Computed values

A (010) slab of orthorhombic BaCoO2 (space group Cmcm, no. 63) was studied in PET-MAD, where its MLIP molecular adsorption energy of H2 (MLIP-relaxed structures) equals -0.25 eV. A (111) slab of cubic Nb3Cr3C (space group Fd-3m, no. 227) was studied in PET-MAD, where its MLIP molecular adsorption energy of H2 (MLIP-relaxed structures) equals -0.32 eV. Within PET-MAD, a (111) slab of MgCu2-type SrPt2 is found to have a MLIP molecular adsorption energy of H2 (MLIP-relaxed structures) of -0.14 eV. Within PET-MAD, a (110) slab of schafarzikite-type MnSb2O4 is found to have a MLIP molecular adsorption energy of H2 (MLIP-relaxed structures) of -0.82 eV.